First-principles data

compound; symmetry; case; theory; remark; result
Cu2AlSb (copper aluminum antimonide); Pmn21, no. 31; at the lattice parameters of Ni2AlSb; r²SCAN+rVV10; -; density of states within about 0.2 eV of the Fermi level 0.338 states/eV per atom
lanthanum nitride; Fm-3m, no. 225; at the lattice parameters of TmN; DFT-PBE; -; calculated band gap 0.00 eV
Ba2SI2; Ibam, no. 72; -; MACE-MPA-0+D3(BJ) (machine-learned potential); without LO-TO splitting; top optical phonon 254 cm⁻¹
GeSiO4; Fmmm, no. 69; external pressure of 16 GPa; GLLB-SC; -; mean electron mass 0.66 electron masses